{"formula": "ordered Al₀.₅InGa₀.₅Se₃", "sg": "R3", "xc": "PBEsol", "heat of formation [eV per atom]": -0.53}
{"formula": "defect chalcopyrite ZnGa2S4", "sg": "I-4", "xc": "PBEsol", "heat of formation [eV per atom]": -0.75}
{"formula": "Ru-Co-Ni compound RuCoNi", "sg": "I4mm", "xc": "r²SCAN", "remark": "doubtful: it includes the strain energy of another functional's geometry", "heat of formation [eV per atom]": 0.19}
{"formula": "PtCoNi₂Si₄ (platinum cobalt nickel silicide)", "sg": "Pm", "xc": "r²SCAN", "remark": "doubtful: it includes the strain energy of another functional's geometry", "heat of formation [eV per atom]": -0.52}
{"formula": "Pt-Au-Cu-Zn compound PtAuCu₂Zn₄", "sg": "Pmmm", "xc": "PBEsol", "heat of formation [eV per atom]": -0.23}
{"formula": "Ta-Mo-Co compound Ta₂MoCo₉", "sg": "R3m", "xc": "PBEsol", "heat of formation [eV per atom]": -0.22}
{"formula": "Hf₃MoN₄ (hafnium molybdenum nitride)", "sg": "Cmmm", "xc": "PET-OMat-S (machine-learned potential)", "heat of formation [eV per atom]": -1.44}
{"formula": "Bi4OSe4Te", "sg": "Cm", "xc": "MACE-MPA-0+D3(BJ) (machine-learned potential)", "heat of formation [eV per atom]": -0.51}
{"formula": "LiScO₂ (lithium scandium oxide)", "sg": "P4₁2₁2", "xc": "MACE-MPA-0+D3(BJ) (machine-learned potential)", "heat of formation [eV per atom]": -3.03}
{"formula": "Au-Ga-Al compound AuGaAl", "sg": "R3̄m", "xc": "PBEsol", "heat of formation [eV per atom]": -0.36}
{"formula": "ordered LiTa₀.₅Nb₀.₅S₃", "sg": "R3", "xc": "LDA", "remark": "doubtful: it includes the strain energy of another functional's geometry", "heat of formation [eV per atom]": -1.07}
{"formula": "LiSbO₂", "sg": "R3̄m", "xc": "PBE", "heat of formation [eV per atom]": -1.20}